| Crystal | Symmetry | Theory | Result |
|---|---|---|---|
| antimony orthophosphate | Cm | HSE06, of the electrons alone, at long wavelengths | birefringence 0.191; refractive index 1.776 |
| K4BeP2 | R-3m | r²SCAN, of the electrons alone, at long wavelengths | birefringence 0.199; refractive index 1.994 |
| gallium oxide chloride | Pca21 | r²SCAN, of the electrons alone, at long wavelengths | birefringence 0.066; refractive index 1.692 |
| Tl2PdCl4 | P4/mmm | r²SCAN, of the electrons alone, at long wavelengths | birefringence 0.083 |